Calculated properties

* Ta<sub>2</sub>Co<sub>2</sub>Pd in No. 127: r²SCAN Im ε<sub>inter</sub> at ħω = 3 eV 22, Im ε<sub>inter</sub> at ħω = 5 eV 14